First-principles data

We ran harmonic transition-state theory on optB88-vdW//rev-vdW-DF2 on the step N<sub>2</sub>O* → N<sub>2</sub>* + O* on COD-precovered Ru(0001) (1.3 COD/nm²) (1.59 nm² cell, cod: 1,5-cyclooctadiene) (remark: the same calculation in rev-vdW-DF2 missed its lab check on clean surfaces' barriers) and found that its decadic logarithm of the forward rate coefficient in s⁻¹ at 200 °C is 12.4, its decadic logarithm of the forward rate coefficient in s⁻¹ at 300 °C is 12.6, its decadic logarithm of the forward rate coefficient in s⁻¹ at 400 °C is 12.7, its lg(k<sub>rev</sub>/s⁻¹) at 300 °C, site-normalised, unit coverages is -12.9 and its log₁₀ of the reaction probability per gas-surface collision at 300 °C, without blocking by the layer is 0.0. When the reaction SiHF2* → SiF2* + H* on Rh(100) is calculated with harmonic transition-state theory on optB88-vdW//rev-vdW-DF2 (remark: the same calculation in rev-vdW-DF2 missed its lab check on barriers; no saddle was found on the path), the decadic logarithm of the forward rate coefficient in s⁻¹ at 200 °C is 13.0, the decadic logarithm of the forward rate coefficient in s⁻¹ at 300 °C is 13.1, the decadic logarithm of the forward rate coefficient in s⁻¹ at 400 °C is 13.1 and the lg(k<sub>rev</sub>/s⁻¹) at 300 °C, site-normalised, unit coverages is 4.4. When the reaction Ir(MeCp)(cod)* + H* → Ir(cod)* + MeCpH* on Ir(211) (MeCpH: 1-methylcyclopentadiene, cod: 1,5-cyclooctadiene) is calculated with harmonic transition-state theory on RPBE//rev-vdW-DF2 (remark: an adsorbate's ring lies on the surface, and has nearly left its metal; a much lower path may exist), the lg(k<sub>f</sub>/s⁻¹) at 200 °C, site-normalised, unit coverages is -2.7, the lg(k<sub>f</sub>/s⁻¹) at 300 °C, site-normalised, unit coverages is 0.2 and the lg(k<sub>f</sub>/s⁻¹) at 400 °C, site-normalised, unit coverages is 2.2.